With r²SCAN, we obtain for an O atom (bonded to 3 In and 1 Ga at 1.87 to 2.41 Å) in indium gallium oxide (amorphous, 2 In per 1 Ga) (defect-free, quenched sample 8) (remark: such values missed their lab check; a learned potential made the glass) a ¹⁷O quadrupole coupling constant (C_Q) of 1.86 MHz and a η (EFG) of 0.80.
With r²SCAN, we obtain for an O atom (bonded to 3 Ga at 1.86 to 1.90 Å) in gallium zinc oxide (amorphous, 2 Ga per 1 Zn) (defect-free, quenched sample 4) (remark: such values missed their lab check; a learned potential made the glass) a ¹⁷O quadrupole coupling constant (C_Q) of 5.93 MHz and a η (EFG) of 0.50.
Calculations on an O atom (bonded to 1 In and 2 Ga; 3.72 Å from the defect) at an O vacancy (charge 0; the missing O was bonded to 1 In and 3 Ga; nearest metals Ga at 1.5 Å, Ga at 2.0 Å, Ga at 2.4 Å, In at 2.5 Å and Ga at 3.2 Å) in amorphous In-Ga-Zn-O (In:Ga:Zn = 1:4:1) with LAK on r2SCAN geometries (remark: such values missed their lab check; a learned potential made the glass) yield a ¹⁷O quadrupole coupling constant (C_Q) of -5.81 MHz.
With HSE06 on r2SCAN geometries, we obtain for an O atom (bonded to 1 In and 3 Zn; 3.74 Å from the defect) at an O vacancy holding one H (charge -1; as H on metal; the missing O was bonded to 1 In and 3 Zn; nearest metals Zn at 1.7 Å, Zn at 1.9 Å, In at 2.1 Å, Zn at 2.6 Å and Zn at 2.9 Å) in amorphous In-Zn oxide (In:Zn = 1:5) (remark: such values missed their lab check; a learned potential made the glass; it may ionize in a larger cell; metals trap two of the electrons, and in HSE06 such forms are almost never as stable as charge +1) a ¹⁷O quadrupole coupling constant (C_Q) of 2.14 MHz.
With r²SCAN, we obtain for an O atom (bonded to 2 In and 2 Zn; 2.72 Å from the defect) at interstitial H (charge -1; as H on metal; nearest metals Zn at 1.7 Å, In at 1.9 Å, In at 2.7 Å, In at 3.1 Å and In at 3.2 Å) in amorphous In-Zn oxide (In:Zn = 2:1) (remark: such values missed their lab check; a learned potential made the glass; usually not the lowest form at this charge) a ¹⁷O quadrupole coupling constant (C_Q) of -2.79 MHz and a η (EFG) of 0.43.
Calculations on an O atom (bonded to 4 In; 2.47 Å from the defect) at interstitial H (charge +1; as a hydroxyl; nearest metals In at 2.4 Å, In at 2.6 Å, In at 2.6 Å, In at 2.8 Å and In at 2.9 Å) in indium gallium oxide (amorphous, 3 In per 1 Ga) with r²SCAN (remark: such values missed their lab check; a learned potential made the glass) yield a ¹⁷O quadrupole coupling constant (C_Q) of -1.94 MHz and a η (EFG) of 0.49.
With LAK on r2SCAN geometries, we obtain for an O atom (bonded to 1 In, 1 Ga and 1 Zn; 2.93 Å from the defect) at interstitial H (charge +1; as a hydroxyl; nearest metals In at 2.7 Å, Zn at 2.9 Å, In at 3.0 Å, Zn at 3.0 Å and In at 3.0 Å) in amorphous In-Ga-Zn-O (In:Ga:Zn = 2:2:1) (remark: such values missed their lab check; a learned potential made the glass; includes a lasting rearrangement of the glass) a ¹⁷O quadrupole coupling constant (C_Q) of 4.87 MHz.
Calculations on an O atom (bonded to 2 In and 1 Zn; 3.68 Å from the defect) at interstitial H (charge -1; as a hydroxyl; nearest metals Ga at 2.3 Å, Zn at 2.5 Å, Zn at 2.8 Å, Ga at 2.9 Å and In at 2.9 Å) in amorphous In-Ga-Zn-O (In:Ga:Zn = 2:3:1) with HSE06 on r2SCAN geometries (remark: such values missed their lab check; a learned potential made the glass; it may ionize in a larger cell; metals trap two of the electrons, and in HSE06 such forms are almost never as stable as charge +1) yield a ¹⁷O quadrupole coupling constant (C_Q) of 5.22 MHz.
With HSE06 on r2SCAN geometries, we obtain for an O atom (bonded to 4 Zn; 3.15 Å from the defect) at an O vacancy holding one H (charge -1; as H on metal; the missing O was bonded to 5 Zn; nearest metals Zn at 2.0 Å, Zn at 2.0 Å, Zn at 2.2 Å, Zn at 2.4 Å and Zn at 2.5 Å) in amorphous Ga-Zn oxide (Ga:Zn = 1:5) (remark: such values missed their lab check; a learned potential made the glass; it may ionize in a larger cell; metals trap two of the electrons, and in HSE06 such forms are almost never as stable as charge +1) a ¹⁷O quadrupole coupling constant (C_Q) of -3.48 MHz.
With HSE06 on r2SCAN geometries, we obtain for an O atom (bonded to 1 Ga and 2 Zn at 1.81 to 2.10 Å) in gallium zinc oxide (amorphous, 1 Ga per 2 Zn) (defect-free, quenched sample 4) (remark: such values missed their lab check; a learned potential made the glass) a ¹⁷O quadrupole coupling constant (C_Q) of -2.79 MHz.
With r²SCAN, we obtain for an O atom (bonded to 1 In, 1 Ga and 2 Zn at 1.92 to 2.19 Å) in amorphous In-Ga-Zn-O (In:Ga:Zn = 1:2:1) (defect-free, quenched sample 6) (remark: such values missed their lab check; a learned potential made the glass) a ¹⁷O quadrupole coupling constant (C_Q) of -1.90 MHz and a η (EFG) of 0.65.
With r²SCAN, we obtain for an O atom (neighbours Ga at 1.84 Å (which has 4 O), Ga at 1.86 Å (4 O), In at 2.13 Å (5 O); 2.41 Å from the defect) at an O vacancy (charge +2; the missing O was bonded to 2 In and 1 Ga; nearest metals Ga at 2.1 Å, In at 2.2 Å, In at 2.3 Å, In at 3.1 Å and Zn at 3.4 Å) in amorphous In-Ga-Zn-O (In:Ga:Zn = 3:1:1) (remark: such values missed their lab check; a learned potential made the glass) a ¹⁷O quadrupole coupling constant (C_Q) of 5.21 MHz and a η (EFG) of 0.08.